{"formula": "HfPtNiIn", "case": "(110) film, about 9 Å thick, with Ga for the outermost In", "xc": "GGA-PBEsol", "vacuum work function [eV]": 4.2}
{"formula": "La3As2S", "sg": "Immm", "case": "(100) surface, 8.5 Å film", "xc": "r2SCAN meta-GGA", "vacuum work function [eV]": 2.8}